With PBE, we obtain for PrVSb3 [Pbcm] a unit-cell edge length a of 13.32 Å, a b-axis length of 6.298 Å and a unit-cell parameter c of 6.071 Å.
With PET-MAD-S 1.6 (machine-learned potential), we obtain for V1 W1 Zr1 [Imma, no. 74] (-1.5% (001) biaxial strain) an E_strained − E_unstrained of 5.782 meV atom⁻¹ and a mean in-plane stress (negative in compression) of -3.605 GPa.
With PBEsol, we obtain for NiPd [R-3m] (on the lattice of NiFe) an electronic DOS in a window of about ±0.2 eV centered on the Fermi energy of 1.439 states/eV per atom, an average electron speed at the Fermi level of 3.093 10⁵ m/s, a spin polarization ratio near the Fermi energy of -57.24 % and a maximum spin magnetic moment on a single atom of 0.698 μ_B.
With PBEsol, we obtain for Al1 N1 Ti2 [P6_3/mmc, no. 194] (-2% (0001) biaxial strain) an electronic DOS in a window of about ±0.2 eV centered on the Fermi energy of 0.446 states/eV per atom, an E_strained − E_unstrained of 12.03 meV atom⁻¹ and a mean in-plane stress (negative in compression) of -7.684 GPa.